Relaxed structures from a DFT study of In on Hf's site near the interface of amorphous HfO2 on amorphous In2O3

They can include metastable forms and reference structures, such as a clean host or a free molecule. Learned potentials proposed many of the starting structures, and made any amorphous part.

A periodic cell (Hf79In105O316, charge -1), relaxed in HSE06:
500
Lattice="11 11 0 -11 11 0 0 0 26.2338" pbc="T T T"
O -0.115 9.502 0.043
O -0.125 20.506 0.041
Hf -3.28 8.118 0.241
Hf 5.534 5.553 0.329
O -1.481 7.167 0.306
Hf 7.717 8.137 0.251
O -5.211 9.46 0.319
O 5.795 9.482 0.296
O -1.485 18.182 0.31
O -0.016 4.545 0.422
Hf -5.418 5.513 0.357
O -0.012 15.54 0.401
O 3.836 6.491 0.539
O 3.876 17.453 0.525
In 1.772 5.687 0.618
In -1.162 11.236 0.636
O -9.961 11.864 0.599
O 1.052 11.861 0.578
In 1.789 16.671 0.571
In 9.821 11.236 0.659
O -3.252 11.849 0.742
O 7.729 11.865 0.759
O 2.712 3.685 1.012
O 2.712 14.679 0.993
O -8.273 9.722 1.117
O 2.746 9.719 1.117
In 0.758 2.904 1.431
In -6.796 8.315 1.361
In 4.247 8.333 1.398
In -5.263 11.363 1.406
In 5.724 11.365 1.407
In 0.759 13.902 1.42
O -4.464 7.112 1.631
O 6.473 7.172 1.634
O -7.21 12.3 1.617
O 3.781 12.3 1.616
O -2.355 9.332 1.701
O 8.644 9.345 1.712
O -1.102 1.969 1.931
In -0.288 8.334 1.918
O -1.094 12.963 1.921
In -0.269 19.328 1.914
In -3.047 13.864 2.025
O 1.48 7.239 2.097
In 7.941 13.865 2.054
O -5.439 15.648 2.102
O 5.578 15.62 2.134
O 1.51 18.226 2.058
In -8.889 11.179 2.466
In 2.105 11.171 2.46
O 6.115 13.034 2.647
O -4.876 13.051 2.624
In -6.794 14.104 2.699
In 4.201 14.09 2.704
O 1.008 4.758 2.907
O -2.705 15.737 2.948
O 1.004 15.746 2.897
O -2.703 4.722 3.009
O 0.211 10.17 3.084
O 0.223 21.159 3.083
O 1.355 1.967 3.309
O -6.805 7.613 3.35
O -5.342 10.245 3.26
O 5.629 10.229 3.258
O 1.353 12.962 3.297
In -4.414 5.919 3.444
O 4.182 7.61 3.376
In -3.52 9.229 3.364
In 7.46 9.232 3.365
In -4.418 16.918 3.42
In -0.834 5.336 3.637
In -0.841 16.324 3.605
O -0.921 18.427 3.749
In 2.353 6.474 3.802
O -0.954 7.44 3.759
In 2.357 17.47 3.778
In -0.717 12.464 3.948
In -0.717 1.473 3.953
O 8.249 13.038 4.127
O -2.747 13.051 4.109
O 3.488 4.541 4.175
O 3.49 15.54 4.165
O -3.811 7.585 4.472
O 7.215 7.569 4.451
O -8.325 10.587 4.51
O 2.657 10.591 4.523
In -4.654 11.989 4.563
In 6.334 11.99 4.58
O -6.639 13.049 4.643
In 1.581 3.628 4.667
O 4.347 13.045 4.655
In 1.588 14.62 4.652
O -0.558 3.442 4.791
In -6.779 9.084 4.849
O -0.553 14.437 4.802
In 4.196 9.091 4.859
O -3.089 10.477 4.947
In 0.782 9.6 5.045
O 7.874 10.468 4.962
In 0.798 20.608 5.048
O 2.22 8.061 5.305
O 2.236 19.059 5.283
O -4.582 5.03 5.418
O -4.58 16.024 5.395
In -2.692 3.586 5.563
O 1.274 5.599 5.578
In -2.038 7.516 5.642
In -2.7 14.582 5.558
O -1.777 16.481 5.649
O 1.289 16.597 5.561
In -2.02 18.509 5.629
O -0.305 0.472 5.696
O -1.766 5.491 5.691
O -0.298 11.474 5.7
In -6.204 14.756 5.81
In 4.792 14.755 5.811
O -5.906 10.723 6.145
In -7.789 11.902 6.117
In 3.195 11.902 6.142
O 5.07 10.728 6.168
O -4.315 13.406 6.223
O 6.677 13.412 6.231
O 1.82 2.551 6.429
O 1.81 13.548 6.418
O -0.646 8.895 6.462
O -0.644 19.901 6.453
O -6.36 7.947 6.618
O 4.629 7.959 6.618
In -2.001 10.545 6.672
In 8.983 10.546 6.671
In -0.235 4.946 7.035
In 2.611 6.74 6.998
In -0.235 15.924 6.971
In 2.612 17.737 6.974
In 6.016 6.371 7.123
O 4.184 5.242 7.215
In -4.987 6.354 7.157
O -3.403 7.865 7.183
O 7.605 7.853 7.158
O 4.166 16.239 7.213
O -1.364 3.113 7.433
O -6.786 13.37 7.449
In 0.332 1.576 7.535
In 0.331 12.581 7.537
O 4.202 13.385 7.455
O -1.365 14.114 7.452
O -9.111 10.902 7.572
O 1.885 10.92 7.625
In -5.005 12.361 7.848
In -5.258 9.332 7.866
In 5.698 9.375 7.87
In 5.986 12.389 7.873
O 1.578 5.023 8.141
O -3.59 10.765 8.058
O 7.387 10.777 8.059
O 1.544 15.992 8.129
O -0.916 6.431 8.342
O -0.949 17.405 8.28
O -0.87 11.095 8.399
O 10.119 11.096 8.389
In 2.95 3.595 8.543
O 1.642 18.67 8.527
O -3.717 5.144 8.6
O 1.67 7.689 8.565
In 0.383 9.279 8.6
In 2.961 14.619 8.557
O -3.742 16.139 8.601
In 0.366 20.277 8.57
O -6.276 10.934 8.951
O 4.677 10.988 8.994
In -2.722 7.162 9.081
O -5.062 7.643 9.095
O 5.935 7.678 9.058
In -2.735 18.157 9.059
O 1.524 2.133 9.357
In -2.288 3.485 9.356
O 1.493 13.176 9.363
In -2.305 14.494 9.361
In -8.313 11.313 9.55
In 2.647 11.364 9.621
O -4.377 13.355 9.58
O 6.598 13.39 9.595
In 0.708 6.045 9.738
O -1.424 8.855 9.696
In 0.656 17.051 9.671
O -1.442 19.853 9.673
O -0.514 4.308 9.957
In -2.365 10.777 10
In 8.613 10.798 10.008
O -0.58 15.366 10.05
O 4.025 4.151 10.18
O 4.055 15.224 10.156
In -4.989 15.442 10.152
In 6.046 15.48 10.173
O -9.593 9.931 10.367
O 1.368 9.976 10.444
O -1.701 1.794 10.61
O -1.689 12.788 10.633
O -4.295 9.954 10.778
O 6.641 10.031 10.781
In -5.352 11.747 10.811
In 5.56 11.845 10.845
In 0.39 2.88 11.112
In 5.636 7.99 11.091
In 0.353 13.875 11.102
O -3.092 18.291 11.142
O -3.07 7.286 11.165
O 3.541 7.424 11.219
In -5.328 7.981 11.156
O -3.171 4.239 11.305
O -7.318 12.025 11.26
O 3.593 12.169 11.338
O -3.215 15.223 11.316
O 3.563 18.406 11.257
O 0.45 7.168 11.447
O 0.433 18.114 11.408
O 1.65 4.788 11.518
O 1.675 15.701 11.559
O -5.258 5.891 11.719
O 5.702 5.893 11.654
In -1.317 8.25 11.822
In -1.331 19.258 11.787
In 1.962 19.567 11.821
In 3.634 5.419 11.95
In 1.986 8.588 11.864
In 3.662 16.399 11.953
O -1.979 10.254 12.08
O 8.981 10.261 12.067
In -2.733 13.561 12.443
In 8.295 13.56 12.427
O -4.259 12.134 12.482
O 6.719 12.195 12.47
In -3.318 5.852 12.717
O 0.952 12.569 12.712
In -3.395 16.866 12.701
O 1.135 1.745 12.752
O -0.78 3.673 12.849
In -7.818 13.116 12.931
O -0.771 14.651 12.891
In 0.193 16.483 12.904
In 0.231 5.511 12.988
O 5.763 8.677 13.069
In 7.093 10.25 13.144
In 3.031 13.248 13.071
O -6.578 14.695 13.096
O 4.463 14.695 13.105
O -5.197 8.678 13.175
O 0.176 19.985 13.236
O 0.183 9.054 13.312
In -3.805 10.224 13.259
In -0.484 11.004 13.279
O -1.499 6.769 13.388
O -1.544 17.747 13.36
O -7.922 9.047 13.503
O 3.097 9.086 13.539
In 10.177 10.74 13.708
O -1.737 12.533 14.008
O 9.283 12.569 14.015
O 3.911 6.1 14.121
O -3.825 14.438 14.179
O 7.211 14.396 14.187
O 1.632 14.844 14.225
O 3.977 17.064 14.158
O 1.479 4.11 14.286
Hf 0.17 2.651 14.537
O -7.291 11.932 14.533
O -4.402 16.978 14.51
O -4.234 5.949 14.562
O 8.794 9.331 14.6
O 3.654 12.007 14.604
Hf 0.114 13.623 14.618
O 0.79 6.537 14.746
Hf -6.543 8.059 14.694
Hf 4.519 8.095 14.664
O -2.306 9.228 14.729
In -8.798 10.426 14.709
O 0.742 17.331 14.743
In 2.265 10.432 14.849
Hf -5.636 15.279 14.798
Hf 5.436 15.274 14.8
O 0.52 0.556 15.109
Hf -0.542 8.055 15.147
O 6.891 11.296 15.111
O 0.509 11.532 15.111
Hf -0.608 18.885 15.128
O -4.097 11.32 15.158
Hf 2.411 5.538 15.529
Hf 2.437 16.448 15.51
O 6.289 8.439 15.594
Hf 7.964 13.149 15.635
Hf -3.082 13.175 15.612
O -1.315 3.561 15.668
O -1.331 14.569 15.679
O 1.074 19.882 15.665
O 1.222 8.865 15.76
O 3.57 3.868 15.915
O -4.941 8.334 15.851
O 3.628 14.825 15.921
O -7.263 9.739 16.07
O 3.921 9.744 16.052
Hf -6.117 11.591 16.2
Hf 4.953 11.611 16.191
O -1.909 17.369 16.163
O -1.746 6.511 16.27
O 3.39 7.213 16.326
O -5.131 13.559 16.255
O 5.924 13.574 16.264
O 3.227 18.188 16.277
Hf -3.844 6.822 16.425
Hf -3.906 17.791 16.414
O 0.933 2.47 16.549
Hf 7.996 9.918 16.472
Hf -2.902 10.08 16.508
O 9.152 11.671 16.563
O -1.852 11.829 16.593
O 0.911 13.407 16.608
O -5.276 5.328 16.685
O -5.313 16.313 16.697
O -0.923 9.411 16.93
O -1.244 19.852 16.877
Hf -1.594 4.713 17.272
Hf -1.651 15.687 17.299
Hf 2.228 19.608 17.303
Hf 0.047 0.854 17.431
O 1.754 5.08 17.39
Hf 2.3 8.518 17.41
Hf 0.1 11.731 17.406
O 1.795 15.999 17.366
O -2.952 3.201 17.479
O -4.782 10.687 17.48
O 6.292 10.766 17.493
O -7.465 12.129 17.522
O -3.002 14.19 17.483
Hf 2.563 3.11 17.639
O 3.674 12.143 17.624
Hf 2.603 14.075 17.642
O 7.401 8.32 17.736
O -3.153 8.367 17.721
O 1.563 10.409 17.893
O -10.106 10.157 18.018
Hf -4.781 14.956 18.014
Hf 6.26 14.974 18
O 0.742 18.385 18.047
O 0.679 7.495 18.144
O -3.343 5.602 18.233
O -3.371 16.589 18.255
O -6.594 14.343 18.574
O 4.427 14.414 18.561
O -0.382 4.441 18.782
Hf -1.068 8.609 18.826
O 8.573 10.231 18.819
O -2.518 10.371 18.826
O -0.372 15.438 18.757
O 1.45 1.667 18.915
Hf -0.781 19.684 18.901
O -0.983 1.595 19.039
O -0.896 12.535 19.039
O 1.516 12.656 18.96
O -7.875 9.051 19.107
Hf -4.425 9.669 19.136
Hf 6.598 9.671 19.133
O 3.188 9.024 19.241
O -5.149 7.829 19.346
Hf 1.258 16.812 19.31
Hf 1.217 5.81 19.365
Hf 2.944 11.139 19.394
In -8.056 11.187 19.463
O 2.141 3.872 19.64
O 3.15 6.258 19.589
O 5.806 7.901 19.575
O 2.154 14.874 19.623
O 3.175 17.266 19.62
O -1.966 7.206 19.916
O 4.986 10.754 19.906
O -1.932 18.294 19.858
O -5.988 10.636 20.026
Hf 0.242 2.917 20.147
Hf 0.257 13.926 20.11
O -4.865 15.457 20.073
O 6.137 15.475 20.084
Hf -3.863 6.396 20.225
Hf -3.83 17.434 20.193
O -0.487 9.886 20.254
Hf -2.036 11.581 20.443
O -0.505 20.993 20.436
Hf -6.985 7.747 20.466
Hf 8.974 11.54 20.459
Hf -6.89 14.656 20.54
Hf 4.106 14.669 20.523
O 0.478 18.534 20.538
Hf 4.016 7.633 20.577
O -3.77 12.792 20.635
O 7.227 12.798 20.629
O 0.493 7.411 20.651
O 3.672 12.7 20.807
O -7.276 12.714 20.885
O -3.746 10.226 21.076
O 7.219 10.257 21.067
O 0.302 15.949 21.136
O 0.293 4.893 21.183
O 1.94 10.732 21.233
O -2.56 5.118 21.288
O -1.379 13.467 21.333
O -2.562 16.165 21.276
O -1.373 2.428 21.371
O -9.063 10.748 21.35
O -5.532 6.717 21.493
Hf 5.64 11.78 21.531
O 5.48 6.561 21.55
Hf -5.331 11.76 21.584
Hf 0.855 9.077 21.753
Hf -3.541 14.51 21.846
Hf -1.09 17.581 21.798
Hf 0.874 20.122 21.8
Hf -1.093 6.515 21.85
Hf 7.448 14.486 21.851
O 1.118 2.467 22.017
O 3.214 4.706 21.996
O -3.188 7.561 22.036
O 1.112 13.48 21.987
O 3.205 15.696 21.981
O -3.19 18.588 22.005
O 2.791 19.081 22.043
O 2.776 8.06 22.097
O 5.384 13.852 22.148
O -5.581 13.879 22.179
O -1.633 11.103 22.388
O 9.286 11.135 22.453
O -0.981 8.5 22.655
O 4.279 10.936 22.744
O -0.991 19.52 22.679
O -6.706 10.949 22.795
Hf -8.486 12.079 22.848
Hf 2.506 12.078 22.812
Hf -2.928 9.543 22.901
Hf 8.041 9.557 22.911
Hf 1.342 4.442 23.02
Hf 1.321 15.473 22.969
O 0.7 17.506 23.106
O -4.561 4.807 23.175
O 0.688 6.454 23.186
Hf -0.741 1.768 23.31
Hf -0.737 12.778 23.276
O -4.488 15.778 23.257
Hf -4.572 6.828 23.371
Hf 6.482 6.8 23.379
O -2.779 2.787 23.537
O -4.182 11.31 23.537
O -2.753 13.748 23.499
O 6.149 8.833 23.636
O 6.787 11.31 23.559
Hf -6.535 15.4 23.629
Hf 4.428 15.402 23.628
O -4.831 8.853 23.659
O 0.855 11.596 23.828
O -7.959 13.833 23.847
O 3.034 13.811 23.829
O -1.717 6.242 23.935
O 1.137 9.02 23.858
O -10.151 11.602 23.882
O -1.715 17.26 23.914
O 1.143 20.033 23.876
O -0.218 3.639 24.012
O 4.575 6.432 24.023
O -0.22 14.656 23.974
O 4.524 17.449 23.956
Hf 2.601 18.315 24.01
Hf 2.612 7.296 24.055
O 2.513 5.219 24.507
O 2.485 16.223 24.474
Hf -5.968 10.302 24.578
Hf 5.029 10.309 24.554
Hf -0.531 7.851 24.711
Hf -0.544 18.868 24.711
O -2.409 8.991 24.82
O 8.565 9.001 24.826
O -7.504 8.931 24.946
O 3.501 8.931 24.94
O 3.165 11.448 24.882
O -7.831 11.461 24.916
O -1.598 12.112 25.024
O 9.382 12.134 25.06
Hf -3.525 12.745 25.099
Hf 7.453 12.755 25.116
In -1.574 4.684 25.316
In -1.569 15.696 25.295
O -4.132 6.572 25.401
O -4.105 17.572 25.426
Hf 1.768 10.139 25.542
O -6.004 14.909 25.536
O 4.991 14.91 25.523
O 1.246 7.31 25.623
Hf -9.245 10.167 25.552
O -5.48 12.128 25.605
O 5.498 12.137 25.61
O 1.231 18.283 25.589
In -7.413 13.274 25.9
In 3.573 13.258 25.886
O -3.134 3.578 26.206
O -3.093 14.546 26.171
